Computed values

compound, space group, theory, formation energy from the elements [eV per atom]
Ag2Zn3SiAs4, P-1, DFT (r2SCAN), -0.13